Simulation summary

Crystal & Symmetry & Case & Functional & Remark & Result \\
\hline
CrTaN$_{2}$ & P4/mmm & - & LAK & doubtful & average band velocity magnitude at E$_{F}$ 6.507 10⁵ m/s \\
Ru$_{2}$PtNi & P3m1 & - & SCAN & - & average band velocity magnitude at E$_{F}$ 3.433 10⁵ m/s \\
Ag & Fm-3m & - & LDA & - & average band velocity magnitude at E$_{F}$ 14.40 10⁵ m/s \\
LuIn$_{3}$ & Pm$\bar{3}$m & - & LDA & doubtful & average band velocity magnitude at E$_{F}$ 7.343 10⁵ m/s \\
WC-type VN & - & - & RPBE & - & average band velocity magnitude at E$_{F}$ 2.408 10⁵ m/s \\
AgCuSn & P3m1 & constrained to the AgCuAl lattice & PBEsol & doubtful & average band velocity magnitude at E$_{F}$ 10.50 10⁵ m/s \\
MnCoPdNi & Pmmm & - & LDA & doubtful & average band velocity magnitude at E$_{F}$ 2.208 10⁵ m/s \\
TiMoN2 & P-3m1 & on the lattice of ZrMoN2 & PBEsol & - & average band velocity magnitude at E$_{F}$ 3.370 10⁵ m/s \\
AgIn & P4/mmm & +3.6% biaxial strain in the (001) plane & revPBE+D3(BJ) & doubtful & average band velocity magnitude at E$_{F}$ 11.23 10⁵ m/s; energy difference ΔE with respect to the unstrained lattice 13.43 meV atom⁻¹ \\
HgSnN2 & P-6m2 & - & vdW-DF & - & average band velocity magnitude at E$_{F}$ 2.626 10⁵ m/s \\
HfSi & Fm$\bar{3}$m & - & r2SCAN & doubtful & average band velocity magnitude at E$_{F}$ 4.316 10⁵ m/s \\
Ti$_{2}$Cd & I4/mmm & 1.5 GPa & PBE & - & average band velocity magnitude at E$_{F}$ 2.761 10⁵ m/s \\